First-principles data

According to r²SCAN+rVV10 with HSE06 band edges, CsBr (110) contacted by W5Si3 (110) (remark: this method failed a lab check: a barrier's change between two metals on one substrate) has an electron barrier of 1.74 eV and a hole barrier of 3.83 eV. According to r²SCAN with HSE06 band edges, the V3Si/Si (110) interface, with interfacial Ge (remark: this method failed its lab check) has an electron barrier of 0.42 eV and a hole barrier of 0.70 eV. According to r²SCAN with HSE06 band edges, the Er/GaP (110) interface (remark: this method failed a lab check: a barrier's change between two contacts on one III–V crystal; this method failed a lab check: a barrier's change between two nitrides or other such compounds on Si or Ge; 4f levels left out) has an electron barrier of 1.00 eV and a hole barrier of 1.23 eV. According to r²SCAN+rVV10 with HSE06 band edges, P4/nmm Ta2Se(001) on Ia-3 Lu2O3(100) (remark: this method failed a lab check: a barrier's change between two metals on one substrate) has an electron barrier of 3.37 eV and a hole barrier of 2.35 eV.